Calculated properties

According to SCAN+rVV10, AgPt₂Zn₂ [No. 127] has a density of states within about 0.2 eV of the Fermi level of 0.245 states/eV per atom.

At the PBEsol level, the point defect V_{O} (q = 0) (site 2 of 4) in ordered Mg₀.₆₂₅Zn₀.₃₇₅O [No. 10] (32-atom cell, from the pure elements) shows a defect formation energy of 5.3 eV.

At the HSE06+D3(BJ) level, a sheet of Hf3S2SeTe3 [Cm] (1 layer) shows a computed band gap of 0.4 eV.

At the PBEsol level, the (001) surface of CaO2 [Immm] (9.1 Å film) shows a computed smallest direct gap of 2.106 eV.

According to r2SCAN, a (001)-oriented slab of FeScZr₂ (about 8 Å thick (on the ordered crystal's own axes), with Ru for the outermost Fe) has a density of states within about 0.2 eV of the Fermi level of 1.243 states/eV per atom.

According to PBEsol, the B₂CoCr₂ (101) surface [No. 127] (7.8 Å film) (remark: doubtful) has a net moment of 0.0 μB per atom.

According to r2SCAN, the point defect Al_{Ge} in CaGePt [No. 14] (25% Al) has a density of states within about 0.4 eV of the Fermi level of 0.302 states/eV per atom.

According to WC, Al₁₂Re [No. 204] has a density of states within about 0.4 eV of the Fermi level of 0.248 states/eV per atom.

At the HSE06 level, the point defect K_{Ba} in AsBa₃Sr [No. 166] (1 in 21) (remark: doubtful: it includes the strain energy of another functional's geometry) shows a substitution energy of 0.8 eV.

According to r2SCAN+SOC, the CuY₃Zn₂ (101) surface [No. 123] (13.2 Å film) has a density of states within about 0.2 eV of the Fermi level of 0.814 states/eV per atom.

At the LC-ωPBE level, CaCuPtO4 [Imma] shows a computed widest gap near the Fermi level of 8.195 eV, a computed gap between filled and empty levels of 8.195 eV and a largest spin moment on one atom of 0.712 μB.

At the M06-SX level, Zr substituting for Ta in TaVAl6 [P4/mmm] (1 in 4) shows a density of states within about 0.4 eV of the Fermi level of 0.124 states/eV per atom.